First-principles data

Within r²SCAN+rVV10, a freestanding (110)-oriented tetragonal HfO₂ (P42/nmc) thin film with a thickness of 6 cation layers (top and bottom surfaces each with 1 HCl added per 26 Å², Miller indices of the 3.6 × 3.6 × 5.2 Å cell) (remark: not checked against measurements; the film left that phase as it relaxed, and what it became depends on the search) is found to have an avg. bond length of surface Cl (bound to 1 cation) of 2.44 Å, a Bader charge averaged over surface Cl atoms with 1 cation–Cl bond of -0.68 e, a ⟨d_M–O⟩ for surface μ_2-O of 1.97 Å, an average q_Bader of surface O bound to 2 cations of -1.24 e, a ⟨d_M–O⟩ for surface μ_3-O of 2.05 Å and an average q_Bader of surface O bound to 3 cations of -1.28 e.
Within ωB97M-V//ωB97X-D3(BJ), the gas-phase dissociation GeMe2I⁻ → GeMeI⁻ + CH3 (remark: not checked against measurements) is found to have a ΔE_diss(0 K) of 2.71 eV.
C replacing Si complexed with C replacing N in beta-trisilicon tetranitride (charge 0, spin 1/2, on the N site with 3 Si at a mean 1.73 Å, about Cs symmetry, nucleus: Si with 3 N at 1.72 to 1.75 Å and 1 C at 1.86 Å, 1.86 Å from the atom with the most spin) was studied in PBEsol on HSE06 geometries, where its Voronoi atomic spin population ρ equals 0.021 electrons.
Within DD-RSH-CAM, C replacing Zr in t-zirconium oxide is found to have a distance between C and its nearest neighbor O in the +4 charge state of 1.25 Å, an off-center displacement of C (charge state +4) of 1.37 Å, a distance between C and its nearest neighbor O in the +2 charge state of 1.25 Å, an off-center displacement of C (charge state +2) of 1.31 Å, a distance between C and its nearest neighbor O in the 0 charge state of 1.27 Å and an off-center displacement of C (charge state 0) of 0.79 Å.
Within HSE06-D3(BJ)//r²SCAN+rVV10, the reaction Ga(C2H5)* + F* + Zn(C2H5)2(g) → Ga(C2H5)2* + ZnF(C2H5)(g) at a top Ga atom (originally bonded to 3 F and 2 O) on (010) surface of fluorinated β-Ga₂O₃, 11.6 F atoms/nm² (1.37 nm² supercell) (remark: not checked against measurements; a state may be metastable; the surface is metastable, as it has a lower form) is found to have a ligand uptake energy (negative = exothermic) of 0.69 eV.
the breaking of the Ga-O bond in a cluster model of Ga₂O₃, GaF₂(H₂O)-OGa(OH)₂(H₂O), on reaction with F⁻ in the aqueous phase (1 M etchant, 3 more waters treated explicitly, bond from the metal to the incoming group forms first) was studied in PBE0-D3(BJ)/SMD//B3LYP-D4 (remark: this method missed its lab check; the change with temperature is unreliable; the metal has fewer neighbors than in many solids, so may react far more easily than its film; the metal may hold too few waters; ωB97M-V's barriers on metals are below measured ones; forms with a further bridge, which can be much lower, were left out), where its log10 of the pseudo-first-order Eyring rate constant per bond in s⁻¹ at 80 °C and 1 mol/L etchant equals 8.9.
Within r²SCAN+rVV10, one Ne atom in SiO₂ (amorphous, Si:OH = 6:1, model formula Si₃₆O₇₅H₆) (one cell's permeation bottleneck, transition state, inside a 7 Si/7 O ring, center 2.01 Å from the nearest original glass atom position, tightest contact 2.16 Å from Ne to H) (remark: the glass is a bond-switching model) is found to have a highest harmonic frequency of the guest (host atoms fixed) of 290 cm⁻¹ and a harmonic vibrational frequency of the guest's 2nd highest mode with the glass atoms frozen of 210 cm⁻¹.
Within rev-vdW-DF2, AlF adsorbate on Al₃Ta(110), Al-terminated (remark: this method missed its lab check on binding energies) is found to have a G_ads (harmonic), 10 Pa, 200 °C of -0.16 eV, a G_ads (harmonic), 10 Pa, 300 °C of 0.06 eV and a G_ads (harmonic), 10 Pa, 400 °C of 0.27 eV.
Within r²SCAN, a Zn atom (neighbours O at 1.86, 1.93 and 1.95 Å; nearest metal Ga at 2.91 Å; 2.83 Å from the defect) at an O vacancy (charge +2; the missing O was bonded to 2 In and 1 Zn; nearest metals In at 2.3 Å, In at 2.6 Å, Zn at 2.8 Å, Ga at 2.9 Å and Ga at 3.4 Å) in amorphous In-Ga-Zn oxide (In:Ga:Zn = 3:2:1) (remark: such values missed their lab check; a learned potential made the glass) is found to have a ⁶⁷Zn NMR quadrupolar coupling parameter C_Q of 44.9 MHz and a η_Q of 0.46.
Within ωB97M-V//ωB97X-D3(BJ), gas-phase dissociative electron capture by Co(OAc)₂ to give OAc and the rearranged Co(OAc)⁻ anion (remark: not checked against measurements) is found to have a thermochemical threshold at 0 K of 3.80 eV.
the conversion of adsorbed CHCHCHCHCHO and adsorbed oxygen into adsorbed CHCHCHCHCO and adsorbed OH on Co(0001) was studied in rev-vdW-DF2 (remark: this method missed its lab check), where its activation barrier with respect to the separately adsorbed reactants equals 1.12 eV.
The recoil ejection of GeH from the surface of Ge(111), with one H on each top Ge atom (kick along the outward normal to the group GeH as a whole, which has 3 Ge-Ge bonds to the surface and whose Ge lies 1.55 Å below the highest atom, 1.25 nm² cell at 0 K, one trajectory after a recoil of 7.214 eV) was studied in r²SCAN molecular dynamics, where its ΔE_pot at 13.56 fs equals 0.97 eV, its ΔE_pot at 26.65 fs equals 2.69 eV, its ΔE_pot at 42.05 fs equals 4.22 eV, its ΔE_pot at 63.59 fs equals 4.78 eV, its ΔE_pot at 92.33 fs equals 5.41 eV and its ΔE_pot at 129.98 fs equals 6.02 eV.
Within HSE06-D3(BJ)//r²SCAN+rVV10, the reaction Ru(EtCp)* + H2 → RuH* + EtCpH on AlN(0001), with NH2 on three in four of the top Al atoms and NH3 on the rest, carrying the product of N-H* + Ru(EtCp)2 → N-Ru(EtCp)* + EtCpH (surface cell area 1.00 nm²) (remark: not checked against measurements; a structure isn't fully relaxed; the polar slab has an unscreened field; the precursor's own reaction is doubtful; the reference surface relaxed to a lower form) is found to have an overall energy change of reaction from isolated reactants to isolated products of 3.14 eV and an E_des of the gaseous product of 2.16 eV.
The intrinsic SF on (111) in ZnSe (zinc(II) selenide) in F4̄3m (ε_∥ = −2% (biaxial, in-plane, tension positive), repeat distance 46 Å) was studied in r²SCAN (remark: not checked against measurements; a shift away from the gap comes only from the repetition), where its theoretical bandgap narrowing equals -0.002 eV, its valence-band offset relative to the perfect crystal (positive when the edge is higher) equals 0.005 eV and its E_CBM − E_CBM(perfect crystal) equals 0.007 eV.
yttrium substituted for hafnium and complexed with one oxygen vacancy at the head-to-tail 90° (011) domain boundary in orthorhombic Hf₀.₅Zr₀.₅O₂ (space group Pca21) (a twin that exchanges b and c, by the operation (a,c,b), cations ordered in planes that alternate along a, charge +1, defect at (0, 0, 0) and (0.25, -0.25, -0.25) of the non-polar parent's cell, 3-fold O site, one defect per 75 Å² of wall, wall moving with oxygen staying in its cation tetrahedron) was studied in r²SCAN+rVV10 (remark: not checked against measurements; the periodic cell distorts the wall's potential step; the wall slides freely from some places; only estimated from the clean wall's barrier; uncorrected for its images' field, which can attract the wall), where its maximum cumulative energy rise as the domain wall passes the defect, easier direction equals 0.702 eV and its highest overall energy barrier for domain-wall motion past the defect in the harder direction equals 0.702 eV.
Within optB88-vdW//rev-vdW-DF2, the surface step H₂O* + Cl* ⟶ HCl* + OH* on tetragonal WSi₂(112) terminated by Si (remark: not checked against measurements) is found to have a reaction energy for separately adsorbed reactants and products of 0.27 eV.